crystal & symmetry & system & functional & remark & result \\
\hline
reaction Ru(hfac)2(CO)2* → Ru(hfac)(CO)2* + hfac* on Ru(0001) precovered with 5.0 O per nm² & - & 1.59 nm² cell, hfac: hexafluoroacetylacetonate & RPBE//rev-vdW-DF2 & the barrier may be too high, as the path starts above the reactants' lowest state; any barrier to entering the layer is left out; DFT didn't follow the whole path & E$_{TS}$ − E(gas-phase reactant) 2.63 eV \\
amorphous In-Ga oxide (In:Ga = 1:1) & - & O atom (bonded to 1 In and 2 Ga; 2.75 Å from the defect) at an O vacancy with one H 2.5 Å away (charge -1; as H on metal; the missing O was bonded to 3 In; the metals nearest to the vacant site are In at 1.6 Å, In at 1.9 Å, In at 2.2 Å, Ga at 3.2 Å and In at 3.5 Å) & DFT-r2SCAN & such values missed their lab check; a learned potential made the glass; metals trap two of the electrons, and in HSE06 such forms are almost never as stable as charge +1 & ¹⁷O quadrupolar coupling constant C_Q 6.00 MHz; electric field gradient asymmetry parameter 0.45 \\
ruthenium oxide & No. 136 & interstitial B atom, lowest-energy site, B coordinated by 4 O, B from B$_2$H$_6$ with H$_2$ released & PBEsol on rescaled r2SCAN geometries & not checked against measurements; run without spin, though r2SCAN would give the crystal moments & dissolution energy neglecting zero-point vibrations -1.48 eV; energy of dissolution (r2SCAN ZPVE included) -1.76 eV \\
a free-standing (001) film of 10 cation layers cut from rutile (P42/mnm) SnO2 & - & with 1 HF taken up on each face per 23 Å² cell & r2SCAN+rVV10 & not checked against measurements; sensitive to the arrangement of H & mean bond length in cation plane 1 from the higher-E$_{vac}$ surface 1.992 angstrom; mean bond length in cation plane 2 from the higher-E$_{vac}$ surface 2.057 angstrom; mean bond length in cation plane 3 from the higher-E$_{vac}$ surface 2.061 angstrom; mean bond length in cation plane 4 from the higher-E$_{vac}$ surface 2.061 angstrom; mean bond length in cation plane 5 from the higher-E$_{vac}$ surface 2.060 angstrom; mean bond length in cation plane 6 from the higher-E$_{vac}$ surface 2.060 angstrom \\